Q: What does PET-OMat-S (machine-learned potential) give for Ti3FeCoZn (space group I4/mmm, no. 139)?
A: The isotropic shear modulus μ (Hill approximation) is 55.82 GPa, the modulus of elasticity (Hill average) is 147.6 GPa, the maximum phonon frequency at Γ (simulation cell) is 312.0 cm-1, the Poisson's ratio νH in the Hill approximation is 0.322, the polycrystalline longitudinal elastic wave velocity vl is 5.747 km s⁻¹ and the polycrystalline shear wave velocity is 2.943 km s⁻¹.

Q: What does SevenNet-0 (machine-learned potential) give for BaMn2C2 (space group I4/mmm, no. 139)?
A: The isotropic shear modulus μ (Hill approximation) is 30.30 GPa, the modulus of elasticity (Hill average) is 79.64 GPa, the C11 is 143.5 GPa, the C12 is 23.78 GPa, the C13 is 36.97 GPa and the C33 is 164.4 GPa.

Task: estimate the MACE-MPA-0 (machine-learned potential) result for ScRu3Sn2 (space group P-3m1).
Answer: isotropic shear modulus μ (Hill approximation) 87.31 GPa, modulus of elasticity (Hill average) 225.8 GPa, C11 299.0 GPa, C12 123.5 GPa, C13 124.5 GPa and C33 295.3 GPa

Q: What does HSE give for K4Pd2Te3Se (space group Cm, no. 8)?
A: The isotropic shear modulus μ (Hill approximation) is 7.77 GPa, the modulus of elasticity (Hill average) is 21.05 GPa, the enthalpy of mixing ΔH_mix from the Cmc21 end members K2PdSe2 and K2PdTe2 is 9.655 meV per atom, the Poisson's ratio νH in the Hill approximation is 0.354, the polycrystalline longitudinal elastic wave velocity vl is 2.853 km s⁻¹ and the polycrystalline shear wave velocity is 1.355 km s⁻¹.

Task: estimate the HSE result for Ba4AgAuO4F2 (space group C2/m).
Answer: isotropic shear modulus μ (Hill approximation) 12.73 GPa, modulus of elasticity (Hill average) 35.06 GPa, enthalpy of mixing ΔH_mix from the R-3m end members Ba2AuO2F and Ba2AgO2F -0.277 meV per atom, Poisson's ratio νH in the Hill approximation 0.377, polycrystalline longitudinal elastic wave velocity vl 3.334 km s⁻¹ and polycrystalline shear wave velocity 1.481 km s⁻¹

Q: What does GGA-PBEsol give for NaAgInGaTe4 (space group I-4)?
A: The isotropic shear modulus μ (Hill approximation) is 9.06 GPa, the modulus of elasticity (Hill average) is 25.06 GPa, the maximum phonon frequency at Γ (simulation cell) is 214.8 cm-1, the enthalpy of mixing ΔH_mix from the I-42m end members NaAgIn2Te4 and NaAgGa2Te4 is -1.823 meV per atom, the Poisson's ratio νH in the Hill approximation is 0.383 and the polycrystalline longitudinal elastic wave velocity vl is 3.036 km s⁻¹.

Q: What does MACE-MPA-0 (machine-learned potential) give for La2Sc4Ge3O2 (space group I4/mmm, no. 139)?
A: The isotropic shear modulus μ (Hill approximation) is 45.83 GPa, the modulus of elasticity (Hill average) is 112.0 GPa, the C11 is 130.8 GPa, the C12 is 57.60 GPa, the C13 is 30.30 GPa and the C33 is 113.6 GPa.

Q: What does MACE-MPA-0 (machine-learned potential) give for Ca3LaAl8 (space group R3m)?
A: The isotropic shear modulus μ (Hill approximation) is 41.35 GPa, the modulus of elasticity (Hill average) is 100.8 GPa, the C11 is 113.6 GPa, the C12 is 31.66 GPa, the C13 is 32.41 GPa and the C33 is 116.0 GPa.

Task: estimate the SevenNet-0 (machine-learned potential) result for MgBeSnPbP4 (space group I-4, no. 82).
Answer: isotropic shear modulus μ (Hill approximation) 14.35 GPa, modulus of elasticity (Hill average) 39.72 GPa, C11 66.10 GPa, C12 49.53 GPa, C13 52.00 GPa and C33 78.80 GPa

Q: What does PET-MAD-S 1.6 (machine-learned potential) give for NbPdGa (space group I4mm, no. 107)?
A: The isotropic shear modulus μ (Hill approximation) is 65.94 GPa, the modulus of elasticity (Hill average) is 175.1 GPa, the C11 is 254.9 GPa, the C12 is 117.3 GPa, the C13 is 139.2 GPa and the C33 is 226.1 GPa.

Q: What does MACE-MPA-0 (machine-learned potential) give for Al4AsSb3 (space group I-42m)?
A: The isotropic shear modulus μ (Hill approximation) is 26.66 GPa, the modulus of elasticity (Hill average) is 68.95 GPa, the C11 is 79.36 GPa, the C12 is 43.09 GPa, the C13 is 43.70 GPa and the C33 is 80.67 GPa.

Q: What does GGA-PBEsol give for Mg4Zn3O7 (space group Imm2, no. 44)?
A: The isotropic shear modulus μ (Hill approximation) is 95.57 GPa, the modulus of elasticity (Hill average) is 241.4 GPa and the Poisson's ratio νH in the Hill approximation is 0.263.

Task: estimate the PET-OMat-S (machine-learned potential) result for CaCu2In (space group Pmma, no. 51).
Answer: isotropic shear modulus μ (Hill approximation) 29.76 GPa, modulus of elasticity (Hill average) 75.91 GPa, Poisson's ratio νH in the Hill approximation 0.276, polycrystalline longitudinal elastic wave velocity vl 4.005 km s⁻¹, polycrystalline shear wave velocity 2.229 km s⁻¹ and elastic-constant Debye temperature TD 274.3 K

Q: What does rVV10 give for In2Po5 (space group C2/m, no. 12)?
A: The isotropic shear modulus μ (Hill approximation) is 11.05 GPa, the modulus of elasticity (Hill average) is 28.71 GPa and the Poisson's ratio νH in the Hill approximation is 0.299.

Q: What does MACE-MPA-0 (machine-learned potential) give for Zr3TiMo2N6 (space group C2/m, no. 12)?
A: The isotropic shear modulus μ (Hill approximation) is 110.6 GPa, the modulus of elasticity (Hill average) is 291.6 GPa, the Poisson's ratio νH in the Hill approximation is 0.318, the polycrystalline longitudinal elastic wave velocity vl is 7.596 km s⁻¹, the polycrystalline shear wave velocity is 3.921 km s⁻¹ and the elastic-constant Debye temperature TD is 579.2 K.

Task: estimate the SevenNet-l3i5 (machine-learned potential) result for WAgCu (space group I4mm, no. 107).
Answer: isotropic shear modulus μ (Hill approximation) 40.52 GPa, modulus of elasticity (Hill average) 112.6 GPa, C11 291.2 GPa, C12 139.0 GPa, C13 138.4 GPa and C33 175.1 GPa

Task: estimate the MACE-MPA-0 (machine-learned potential) result for Zr6N5O (space group C2/m, no. 12).
Answer: isotropic shear modulus μ (Hill approximation) 109.7 GPa, modulus of elasticity (Hill average) 284.0 GPa, maximum phonon frequency at Γ (simulation cell) 523.1 cm-1, Poisson's ratio νH in the Hill approximation 0.294, polycrystalline longitudinal elastic wave velocity vl 7.284 km s⁻¹ and polycrystalline shear wave velocity 3.933 km s⁻¹

Task: estimate the r²SCAN result for Ga2SeSTe (space group Cc, no. 9).
Answer: isotropic shear modulus μ (Hill approximation) 21.02 GPa, modulus of elasticity (Hill average) 51.03 GPa, enthalpy of mixing ΔH_mix from the I41md end members Ga2Se2Te and Ga2S2Te 0.678 meV per atom, Poisson's ratio νH in the Hill approximation 0.214, polycrystalline longitudinal elastic wave velocity vl 3.553 km s⁻¹ and polycrystalline shear wave velocity 2.144 km s⁻¹

Task: estimate the PET-OMat-S (machine-learned potential) result for NbFeNiGa (space group I-4m2).
Answer: isotropic shear modulus μ (Hill approximation) 67.78 GPa, modulus of elasticity (Hill average) 181.4 GPa, C11 234.2 GPa, C12 166.9 GPa, C13 158.4 GPa and C33 246.8 GPa

Task: estimate the Stillinger-Weber (force field) result for Cd2HgZn3Te6 (space group P31m).
Answer: isotropic shear modulus μ (Hill approximation) 19.26 GPa, modulus of elasticity (Hill average) 51.02 GPa, maximum phonon frequency at Γ (simulation cell) 265.5 cm-1, enthalpy of mixing ΔH_mix from the P3m1 end members CdZnTe2 and HgZnTe2 -0.031 meV per atom, Poisson's ratio νH in the Hill approximation 0.324 and polycrystalline longitudinal elastic wave velocity vl 3.456 km s⁻¹

Task: estimate the PET-MAD-S 1.6 (machine-learned potential) result for Ti2TaCu6 (space group P6/mmm, no. 191).
Answer: isotropic shear modulus μ (Hill approximation) 46.77 GPa, modulus of elasticity (Hill average) 126.0 GPa, C11 243.5 GPa, C12 97.68 GPa, C13 83.42 GPa and C33 224.8 GPa

Q: What does MACE-MPA-0 (machine-learned potential) give for AlRh7Ni6Ag2 (space group I-42m)?
A: The isotropic shear modulus μ (Hill approximation) is 73.12 GPa, the modulus of elasticity (Hill average) is 194.3 GPa, the maximum phonon frequency at Γ (simulation cell) is 252.4 cm-1, the enthalpy of mixing ΔH_mix from the P-4m2 end members Al4Ni3Ag and Rh4Ni3Ag is -69.68 meV per atom, the Poisson's ratio νH in the Hill approximation is 0.329 and the polycrystalline longitudinal elastic wave velocity vl is 5.309 km s⁻¹.

Q: What does PET-OMAD-S (machine-learned potential) give for Y6AlSb2 (space group P-62m, no. 189)?
A: The isotropic shear modulus μ (Hill approximation) is 28.65 GPa, the modulus of elasticity (Hill average) is 73.38 GPa, the C11 is 91.12 GPa, the C12 is 41.16 GPa, the C13 is 42.49 GPa and the C33 is 70.47 GPa.

Q: What does MACE-MPA-0 (machine-learned potential) give for CuNb2O6 (space group P-1) (remark: not the ground state)?
A: The isotropic shear modulus μ (Hill approximation) is 45.56 GPa, the modulus of elasticity (Hill average) is 117.7 GPa, the Poisson's ratio νH in the Hill approximation is 0.291, the polycrystalline longitudinal elastic wave velocity vl is 5.625 km s⁻¹, the polycrystalline shear wave velocity is 3.054 km s⁻¹ and the elastic-constant Debye temperature TD is 431.0 K.